MoS2 (6 layers) in stacking configuration AbA→BcB→CaC→AbA→CaC→BcB, bottom-up stacking notation, uppercase anions; rev-vdW-DF2 (remark: not checked against measurements); energy of the valence band top measured from the vacuum level above: -5.433 eV; CBM energy referenced to the top-surface vacuum level: -4.543 eV
Ga-Zn-O in the amorphous phase (Ga:Zn at. ratio 5:1), Ga atom (bonded to 4 O; 3.01 Å from the defect) at an O vacancy (charge +2; the missing O was bonded to 3 Ga; nearest metals Ga at 1.5 Å, Ga at 2.0 Å, Ga at 2.8 Å, Ga at 3.0 Å and Ga at 3.4 Å); LAK on r2SCAN geometries (remark: such values missed their lab check; a learned potential made the glass); ⁷¹Ga quadrupole coupling constant (C_Q): -22.5 MHz
Rh(CH2CHCH2)(CO)2 + HF → RhH(CH2CHCH2)F(CO)2 (gas phase, oxidative addition); PBE0-D3(BJ)//ωB97X-D3(BJ) (remark: the same calculation in ωB97M-V missed its lab check on activation energies); 298 K activation enthalpy for the singlet channel measured from the separated-reactant asymptote: 152.7 kJ/mol
the reaction H2O2* + O* → OOH* + OH* on Mo(110) precovered with 10.7 O per nm², 1.12 nm² cell; RPBE//rev-vdW-DF2 (remark: not checked against measurements; an adsorbed state may be short-lived; a bond is so stretched that an adsorbate may be little more than its pieces; a pose with a barely broken bond is lower; includes a transfer of charge that depends on the cell, and is probably overstated; the layer has a lower arrangement that the search missed); reaction energy for separately adsorbed reactants and products: -0.48 eV
gaseous GeOI2, name: diiodooxogermanium; binary-encounter-Bethe (BEB) theory on Hartree-Fock orbitals with an ωB97M-V threshold (remark: not checked against measurements); electron-impact total ionization cross section (TICS) at 10 eV: 0.0148 Å²
near-interfacial oxygen vacancy in the SiO2/Si(001) system, layer: amorphous SiO2, distance from interface 2: 3.1 Å, bonded atoms: 2 Si; HSE (remark: one site in one model; one charge is only metastable; the carrier is trapped on other atoms nearby; its rebonding leaves an atom further out short of a bond; the defect moves or rebonds away from this site; not converged with the cell's size; this method missed its lab check; includes rebonding); mass-weighted displacement ΔQ between charge states +2 and +1: 11.2 amu^½ Å
a-SiO2 with 4.1 F atoms/nm², etch step (*O)SiF3 + CF2(g) → SiF3-CF2-*O (CF2 inserting into the Si-O back bond; once the site has reacted with 2 HF), reactive Si starting with F, F, F, O neighbours at 1.56, 1.57, 1.57, 1.60 Å, losing its 1.60 Å bond, 1.45 nm² simulation cell; transition-state theory on HSE06-D3(BJ)//r2SCAN+rVV10 with a ωB97M-V cluster correction (remark: r2SCAN+rVV10 missed its lab check on barriers; one patch of a glass that a learned potential made; one site of one small amorphous model; the surface is metastable, as it has a lower form); log₁₀[r(1 Torr, 25 °C)/s⁻¹] for reaction from the gas phase (r per free site): -17.0; log₁₀[r(1 Torr, 250 °C)/s⁻¹] for reaction from the gas phase (r per free site): -9.8; log₁₀[r(1 Torr, 600 °C)/s⁻¹] for reaction from the gas phase (r per free site): -5.9; log₁₀[k(25 °C)/s⁻¹] for reaction from the adsorbed complex: -10.3; log₁₀[k(250 °C)/s⁻¹] for reaction from the adsorbed complex: -2.0
Ga-Zn-O in the amorphous phase (Ga:Zn at. ratio 1:1), O atom (bonded to 2 Ga and 1 Zn; 2.93 Å from the defect) at an O vacancy holding two H (charge +2; as one H on metal and a hydroxyl; the missing O was bonded to 2 Ga and 1 Zn; nearest metals Ga at 1.8 Å, Zn at 2.2 Å, Ga at 2.9 Å, Zn at 3.1 Å and Ga at 3.2 Å); r²SCAN (remark: not checked against measurements; a learned potential made the glass; without the cell's charged background, about 0.2 eV higher per unit of positive charge; with the core hole its sign may differ); initial-state ΔBE(O 1s) vs. the O mean in the defect-free film: -0.10 eV; change in the atom's initial-state O 1s binding energy on introducing the defect: 0.04 eV
corundum (alumina), nearest-neighbor N_O–Hf_Al pair, charge -1, spin 1/2, about C1 symmetry, nucleus: O with 3 Al at 1.81 to 2.05 Å and 1 Hf at 2.21 Å, 2.21 Å from the atom with the most spin; r2SCAN on HSE06 geometries; Voronoi spin population of the atom: 0.043 electrons
HfZrO4 [Pc], Ta on Hf's site next to interstitial H, net spin 1 μB at charge +1 and 0 μB at charge 0, in a metastable form at charge +1; HISS (remark: one charge is never the lowest (negative U); a lower electronic state was found; one vibration describes it poorly; the host also self-traps holes; such values missed their lab check); emission FWHM at 0 K for hole capture in charge state 0: 0.59 eV
Pd on Ru's site in amorphous Ru72B28, mean over sites; RPBE on r2SCAN geometries (remark: not checked against measurements; a learned potential made the glass; sites were chosen for an easy hop of the host's atom); Em into a neighbouring V_Ru: 0.51 eV
Ge4SeS3 [P-1], point defect Be_Ge, alloy with ordered site occupancy, 2i crystallographic site with 3 adjacent sulfur atoms, 2.44 Å away on average; r2SCAN+rVV10; shortest Be–S bond length, q = 0: 2.02 Å; displacement of Be from the lattice site in charge state 0: 0.96 Å; shortest Be–S bond length, q = -2: 2.11 Å; displacement of Be from the lattice site in charge state -2: 0.47 Å
perovskite BaTiO3 supercell of 8 formula units with 1 Ti replaced by Al and another 1 by Nb, stress-free monoclinic Cm phase, most stable ordering found, pseudocubic frame with a ≤ b ≤ c; GGA-PBEsol (remark: not checked against measurements); unit cell parameter a: 3.981 Å; unit-cell dimension b: 3.981 Å; cell length c: 3.989 Å; formula-unit volume: 63.23 Å3; mean octahedron–anion–octahedron bond angle: 175.2 °; max(abs(α − 90°), abs(β − 90°), abs(γ − 90°)): 0.1 °
a-InGaZnO4 obtained at a quenching rate of 3 K ps⁻¹, O atom (neighbours Ga at 1.77 Å (which has 3 O), Ga at 1.83 Å (4 O), Zn at 2.08 Å (5 O); 3.12 Å from the defect) at an O vacancy (charge +2; the missing O was bonded to 1 In, 1 Ga and 1 Zn; nearest metals In at 2.1 Å, Ga at 2.4 Å, Zn at 2.7 Å, Ga at 3.6 Å and Ga at 3.7 Å); r2SCAN with a full core hole (remark: such values missed their lab check; a learned potential made the glass; includes a lasting rearrangement of the glass); O K-edge absorption onset shift relative to the same atom without the defect: -1.29 eV; O K-edge XAS spectral centroid relative to that of the same atom in the absence of the defect: -0.20 eV
gallium nitride, nearest-neighbor N_i–Fe_Ga pair, spin magnetic moments of 4 and 3 μB in charge states 0 and -1, respectively; r²SCAN; mass-weighted displacement ΔQ between charge states 0 and -1: 3.36 amu^½ Å; largest atomic displacement between the 0 and -1 charge states: 0.56 Å
aluminum nitride, nearest-neighbor Zr_Al–O_N pair, charge +1, spin 1/2, about Cs symmetry, nucleus: Zr with 4 N at 2.04 to 2.69 Å and 1 O at 2.20 Å, part of the defect and with the most spin; DD-PBE0 on HSE06 geometries (remark: not checked against measurements); quadrupolar coupling constant of ⁹¹Zr: 17.2 MHz